[r2SCAN meta-GGA] Zr5Si2Te2 (Cmce, No. 64): nearest neighbours (Si–Si) = 2.50 Å, nearest neighbours (Zr–Si) = 2.74 Å, nearest neighbours (Zr–Te) = 2.94 Å
[r²SCAN+rVV10] AuGdKSe3 (Cmcm, No. 63): nearest neighbours (Au–Se) = 2.56 Å, nearest neighbours (Gd–Se) = 2.90 Å, nearest neighbours (K–Se) = 3.30 Å